| Formula | Symmetry | System | Method | Remark | Result |
|---|---|---|---|---|---|
| Ar–Cs pair (neutral atoms, isolated) | - | lowest electronic state found, interaction energy divided by the bare nuclear Coulomb repulsion | scalar-relativistic r2SCAN | not checked against measurements | screening function (0.6 Å apart) 0.0423; screening function (0.7 Å apart) 0.0300; screening function (0.8 Å apart) 0.0224; screening function (0.9 Å apart) 0.0172; screening function (1 Å apart) 0.0134; screening function (1.1 Å apart) 0.0104 |
| alpha-quartz SiO2 | P3221, no. 154 | Re dopant on a Si site, spin-polarized, total moment 2 μB at charge state +1 and 1 μB at charge state 0 | DFT-r2SCAN | such values missed their lab check | relaxation energy (charge +1, from the geometry of charge 0) 1.30 eV; Huang Rhys factor (charge +1, from the geometry of charge 0) 48; effective phonon energy (charge +1, along the +1/0 configuration coordinate) 21 meV; relaxation energy (charge 0, from the geometry of charge +1) 1.52 eV; Huang Rhys factor (charge 0, from the geometry of charge +1) 45; effective phonon energy (charge 0, along the +1/0 configuration coordinate) 28 meV |
| monoclinic HfO2 | - | Sc dopant on a Hf site, 0 charge state, S = 1/2, symmetry close to C1 | DD-PBE0 on HSE06 geometries | a lower, rearranged state exists | net spin on all the Hf atoms -0.03 electrons; net spin on all the O atoms 1.04 electrons; net spin on all the Sc atoms -0.01 electrons |
| gaseous SiH2(OH)2 | - | name: dihydroxysilane | ωB97M-V//ωB97X-D3(BJ) | - | O 2p share of the orbital emptied by vertical ionization 46 %; H 1s share of the orbital emptied by vertical ionization 40 %; Si 3p share of the orbital emptied by vertical ionization 10 %; root-mean-square radius of the orbital emptied by vertical ionization 1.7 Å |
| oxygen vacancy near the a-SiO2/a-InGaZnO4 interface | - | site in the amorphous SiO2 film, 1.5 Å off interface 2, CN = 2 (Si) | HISS | one site in one model; shallow levels aren't counted; includes a wider rearrangement of the stack | stable charge across the gap of amorphous InGaZnO4 2 e |
| the aqueous cleavage of the Si-Ge bond of Si(GeH3)2F-GeH3 (a cluster model of SiGe) by HF | - | 3 further explicit waters, etchant at 1 mol/L, associative path | ωB97M-V/C-PCM//B3LYP-D4 | this method missed its lab check; ωB97M-V's barriers for Ge and SiGe are far above those from measured etch rates | Gibbs energy barrier at 25 °C (largest rise from the reactants or any minimum reached first) 92.3 kJ/mol; log10 of the Eyring rate per bond in s⁻¹ (25 °C, 1 mol/L of etchant) -3.4 |
| Al(acac) adsorbed on Al-terminated RuAl(100) | - | acac: acetylacetonate | rev-vdW-DF2 | - | shortest bond from adsorbate Al to surface Al 2.89 Å; shortest bond from adsorbate O to surface Al 1.86 Å; shortest bond from adsorbate C to surface Al 2.17 Å; longest C-C bond length within the adsorbate 1.52 Å; longest Al-O bond length within the adsorbate 1.97 Å; longest C-O bond length within the adsorbate 1.49 Å |
| low-density a-InGaZnO4 (ρ = 5.53 g/cm³) | - | Zn atom (neighbours O at 1.92, 1.99 and 2.06 Å; H at 1.66 Å; nearest metal Zn at 3.21 Å; 1.66 Å from the defect) at an O vacancy holding one H (charge -1; as H on metal; the missing O was bonded to 1 In, 1 Ga and 2 Zn; nearest metals Zn at 1.9 Å, Ga at 1.9 Å, In at 2.3 Å, Zn at 2.4 Å and Ga at 3.5 Å) | DFT-r2SCAN | not checked against measurements; a learned potential made the glass; it may ionize in a larger cell; metals trap two of the electrons, and in HSE06 such forms are almost never as stable as charge +1; without the cell's charged background, about 0.2 eV higher per unit of positive charge; with the core hole its sign may differ | initial-state Zn 1s binding-energy shift (relative to its element's mean in the defect-free film) 0.30 eV; initial-state Zn 1s binding-energy shift (relative to the same atom without the defect) 0.13 eV |
| wurtzite GaN | P63mc | interstitial H next to interstitial N, in its lowest form at each charge | DFT-HSE06 | not checked against measurements | lowest principal value of the elastic dipole (positive if it expands the crystal) (charge +1, Fermi level at the valence band top) 13.9 eV; middle principal value of the elastic dipole (positive if it expands the crystal) (charge +1, Fermi level at the valence band top) 14.3 eV; highest principal value of the elastic dipole (positive if it expands the crystal) (charge +1, Fermi level at the valence band top) 24.9 eV |
| gas-phase dissociative electron attachment e⁻ + V(NMe2)4 → V(NMe2)3⁻ + NMe2 | - | - | ωB97M-V//ωB97X-D3(BJ) | not checked against measurements | thermochemical threshold energy at 0 K 2.24 eV |
| β-Si3N4(0001) with surface group densities of 6.0 nm⁻² (OH) and 6.0 nm⁻² (NH) | - | reaction O-H* + HfCl4 → O-HfCl3* + HCl, 1.50 nm² supercell, gas pressure 10 Pa | transition-state theory on optB88-vdW//r2SCAN+rVV10 | not checked against measurements; the slab has a lower form | Arrhenius activation energy of desorption of the gaseous product (250 °C) 0.33 eV; log10 of the rate constant of desorption of the gaseous product in s⁻¹ (250 °C) 11.5 |
| hydrogen-passivated (2×1) reconstruction of the germanium (001) surface, outside the reaction site | - | reaction SiH2Cl2(g) → SiHCl2* + H* (dissociative adsorption) at the two atoms of one dimer (bare Ge and bare Ge), 2.56 nm² surface cell | rev-vdW-DF2//r2SCAN+rVV10 | r2SCAN+rVV10 missed its lab check on barriers | activation barrier (from the adsorbed state) 0.61 eV; transition-state energy (relative to the separated reactants) 0.22 eV; reverse barrier 1.63 eV; overall barrier (largest rise from any state to a later one) 0.61 eV |
| amorphous In-Ga-Zn oxide (In:Ga:Zn = 1:4:1) | - | Ga atom (neighbours O at 1.81, 1.81 and 1.87 Å; nearest metal Ga at 3.14 Å; 1.75 Å from the defect) with the most spin in its sphere at an O vacancy (charge +1; the missing O was bonded to 3 Ga; nearest metals Ga at 1.7 Å, Ga at 2.1 Å, Ga at 2.4 Å, Ga at 3.4 Å and In at 3.6 Å) | DFT-r2SCAN | not checked against measurements; a learned potential made the glass; this method's Ga and In couplings were 30 to 70% too small in two measured radicals; the isotropic part lacks core polarization; this form is never the stable one in HSE06 | isotropic ⁶⁹Ga hyperfine coupling 1032 MHz; principal ⁶⁹Ga hyperfine value (smallest in size) 979 MHz; principal ⁶⁹Ga hyperfine value (middle in size) 980 MHz; principal ⁶⁹Ga hyperfine value (largest in size) 1136 MHz |
| CH3NH2(ads) on Ru(10-15) | - | - | r2SCAN+rVV10//rev-vdW-DF2 | the same calculation in rev-vdW-DF2 missed its lab check on binding energies | harmonic free energy of adsorption at 10 Pa (200 °C) -0.51 eV; harmonic free energy of adsorption at 10 Pa (300 °C) -0.27 eV; harmonic free energy of adsorption at 10 Pa (400 °C) -0.03 eV |
| wurtzite AlN co-doped with Mg (12.5% of cation sites) and Zr (12.5% of cation sites) | - | fully relaxed, single Al36Mg6Zr6N48 SQS | r2SCAN+rVV10 | - | mean Bader charge of Al 2.50 e; mean Bader charge of Zr 2.29 e; mean Bader charge of Mg 1.70 e; mean Bader charge of N -2.37 e |
| bare molybdenum(110) | - | reaction [C5H14NSi]* + Mo(MeCp)(CO)2(NO) → MeCp* + [C5H14NSi]Mo(CO)2(NO)* (Mo(MeCp)(CO)2(NO) = dicarbonyl(methylcyclopentadienyl)(nitrosyl)molybdenum) at a full inhibitor layer of (dimethylamino)trimethylsilane (bound by SiMe3(NMe2) → SiC5H14N* + ½ H2; 2.0 per nm²), 1.54 nm² supercell | optB88-vdW//r2SCAN+rVV10 | not checked against measurements | reaction energy (from the separated reactants to the adsorbed products) 0.96 eV |
| AlN(10-10), with one NH2 on each top Al and one H on each top N | - | band of the bend of NH bonded to Al and Hf (mixed with the rock of NH2 bonded to Al; the lower in wavenumber of 2 such; one mode per cell) at the reacting site after the step N-H* + Hf(NEtMe)4 → N-Hf(NEtMe)3* + HNEtMe, 0.9 nm² cell | r2SCAN+rVV10 | noisy force constants; the product may have lower forms | share of the named motion in the band 32 % |
| L12 PdCu3 | Pm-3m, no. 221 | - | r2SCAN+SOC | not checked against measurements | squared Drude plasma energy 50.5 eV² |
| first transition state in the aqueous cleavage of the Si-O bond of Si(OH)3-OSi(OH)3 (a cluster model of SiO2) by HF2⁻ with NH4⁺ | - | 3 further explicit waters, etchant at 1 mol/L, its parts already together, associative path; at this point: Si-F forms | B3LYP-D4/C-PCM | - | Si-O distance (bond to the leaving group) 1.650 Å; magnitude of the imaginary frequency 146 cm-1; Si-F distance (forming bond) 2.221 Å; angle between the forming bond and the bond to the leaving group 179 degrees |
| the gas-phase reaction SiCl2(AsH3) → SiCl2 + AsH3 | - | - | a collision-limit estimate on r2SCAN-D4//PBE0-D3(BJ) | not checked against measurements; at the collision or kT/h limit | log10 of an upper bound on the high-pressure rate constant in s⁻¹ (200 °C) 13.0 |
| a-In–Ga–Zn–O with cation ratio In:Ga:Zn = 1:3:2 | - | O atom (bonded to 2 In and 1 Ga; 2.57 Å from the defect) at an O vacancy (charge +2; the missing O was bonded to 1 In and 2 Ga; nearest metals Ga at 2.3 Å, In at 2.3 Å, Ga at 2.8 Å, Ga at 3.2 Å and Ga at 3.2 Å) | HSE06 on r2SCAN geometries | such values missed their lab check; a learned potential made the glass | quadrupole coupling C_Q of ¹⁷O 6.82 MHz |
| Al3Sc | Pm-3m, no. 221 | Nb dopant on an Al site, Δμi ≤ 0 and vacancy E_f ≥ 0 as the only bounds on the rich limits, no limits from other compounds | RPBE on r2SCAN geometries | not checked against measurements | solution energy (Al-rich, Nb from bulk Nb) 0.88 eV; solution energy (Sc-rich, Nb from bulk Nb) 0.30 eV |
| the aqueous reaction H2O2 + Si2H6 → SiH3(OOH) + SiH4 | - | undissociated molecules at 1 mol/L in pure water, no explicit solvent | PBE0-D3(BJ)/SMD//B3LYP-D4 | checked against only a few measurements | Gibbs energy of reaction at 25 °C -43.1 kJ/mol |
| bare C54-phase TiSi2(001) | - | HfCl4 adsorbed on a full inhibitor layer of (dimethylamino)trimethylsilane (bound by SiMe3(NMe2) → SiC3H9* + C2H6N*; 1.3 per nm²), 1.57 nm² supercell, gas pressure 10 Pa | transition-state theory on r2SCAN+rVV10 | not checked against measurements; it binds more strongly between the inhibitors; the slab has a lower form; with estimated vibrations | log10 of the equilibrium fractional coverage by the intact molecule, ignoring reactions (250 °C) -8.3 |
| single Al-for-Co substitution 3.0 Å under the mixed Co–Si termination of CoSi(100) | - | - | rev-vdW-DF2 | this method missed its lab check on pure metals | segregation energy (from the like site 4.3 Å deep, negative if this site is favored) -0.42 eV |
| reactant complex of the gas-phase reaction HfCpCl3 + B(OH)(OSiH3)2 → Hf(OB(OSiH3)2)Cl3 + CpH | - | singlet; second reactant: a molecular model of boron's hydroxyl; surface modeled: silica | ωB97X-D3(BJ) | - | Hf-C distance (bond that the reaction breaks) 2.46 Å; Hf-C Mayer bond order (bond that the reaction breaks) 1.91; H-O distance (bond that the reaction breaks) 0.97 Å; H-O Mayer bond order (bond that the reaction breaks) 0.86; Hf-O distance (bond that the reaction forms) 2.37 Å; Hf-O Mayer bond order (bond that the reaction forms) 0.31 |
| t-ZrO2:B (P42/nmc) with 6.25% B on the cation sublattice and 1.56% charge-compensating V_O on the O sublattice | - | fully relaxed, single Zr30B2O63 SQS | HSE06 on r2SCAN+rVV10 geometries | the same calculation in r2SCAN+rVV10 missed its lab check; the tetragonal cell is distorted, and is tetragonal only on average | energy relative to the polar Pca21 phase -23.9 meV per formula unit |
| O vacancy in a stack of monoclinic HfO2(010) sandwiched between W(110) electrodes, with an excess of 5.6 O per nm² | - | 3-fold Hf-coordinated site in m-HfO2, 9.1 Å from the electrode's outermost plane at interface 2, 9.4×10¹³ cm⁻² | LAK | one site in one model; not checked against measurements | formation energy at the electrode's Fermi level (against O2 molecules) 6.76 eV; scavenging energy to move this site's O into the electrode (negative if favourable) (between the electrode's inner atoms) 7.41 eV; energy to move this site's O to the nearer interface (negative if favourable) 2.92 eV |
| vacancy-compensated Ca-doped wurtzite Al0.75Sc0.25N (Ca on 6.25% of cation sites, vacancies on 2.08% of N sites) | - | zero stress, single Al33Sc12Ca3N47 SQS, homogeneous polarization switching via the nonpolar h-BN-like phase | DFT-r2SCAN | not checked against measurements | switching barrier 96.1 meV per formula unit; energy of the reversed state relative to the start, with the dopants left in place 14.9 meV per formula unit; spontaneous polarization (half the charge switched along c) 102.4 μC/cm² |
| H2 + Cl → HCl + H (all species adsorbed on Ni-terminated δ-Ni2Si(100), indexed with b < a < c) | - | - | RPBE//rev-vdW-DF2 | only an estimate, as no saddle converged | activation barrier from the separately adsorbed reactants 1.06 eV |
| gaseous Rh(C2H4)(CO) | - | name: carbonyl(ethylene)rhodium | binary-encounter-Bethe (BEB) theory on Hartree-Fock orbitals with an ωB97M-V threshold | not checked against measurements; Hartree-Fock's electronic state may differ from DFT's | total electron-impact ionization cross section at 10 eV 0.278 Å²; total electron-impact ionization cross section at 12 eV 0.976 Å²; total electron-impact ionization cross section at 15 eV 2.41 Å²; total electron-impact ionization cross section at 20 eV 4.99 Å²; total electron-impact ionization cross section at 30 eV 9.05 Å²; total electron-impact ionization cross section at 50 eV 12.5 Å² |
| Ir(111): AlH2(N(CH3)3)* -> AlH(N(CH3)3)* + H* | - | - | RPBE//rev-vdW-DF2 | - | activation barrier from the adsorbed reactant 0.13 eV |